thorium osmium carbide (Th3OsC3) (space group P4/mmm, no. 123) / derived from the RPA on the volume (on r2SCAN's orbitals) / thorium mass per unit volume (RPA) 8.85 g/cm³